Computed values

Task: estimate the r2SCAN result for the H-decorated V_N near the interface between Al2O3 and Al0.25Ga0.75N(0001) (1.5 Å into the Al0.25Ga0.75N from interface 1, the Ga face, (0001), of Al0.25Ga0.75N against Al2O3) (remark: one site in one model; the passivant doesn't stay bonded at the defect; includes a wider rearrangement of the stack; its depth differs with its charge; the same calculation in HSE06 missed its lab check).
Answer: transition level above valence band of Al0.25Ga0.75N (+4/+2) 1.56 eV and transition level above valence band of Al0.25Ga0.75N (+2/0) 1.96 eV

Q: What does TASK give for a near-interface Ga dangling bond (3 × N back bonds) with NH2 added, SiO2 on polar Al0.25Ga0.75N faces (0.6 Å into the Al0.25Ga0.75N from interface 1, the metal face, (0001), of Al0.25Ga0.75N against SiO2) (remark: one site in one model; a metastable level in HSE06; a lower structure may be missing; the passivant also bonds to other atoms; its depth differs with its charge; the same calculation in HSE06 missed its lab check)?
A: The transition level above valence band of Al0.25Ga0.75N (+2/+1) is 0.14 eV.

Task: estimate the TASK result for the Si-for-Al substitution at a threefold Al bonded to three N, close to the interface between Si3N4 and the polar faces of Al0.25Ga0.75N (0.7 Å into the Al0.25Ga0.75N from interface 1, the metal face, (0001), of Al0.25Ga0.75N against Si3N4) (remark: one site in one model; one charge is only metastable; the carrier is trapped on other atoms nearby; the same calculation in HSE06 missed its lab check).
Answer: transition level above valence band of Al0.25Ga0.75N (0/-1) 4.17 eV and transition level above valence band of Al0.25Ga0.75N (-1/-2) 4.34 eV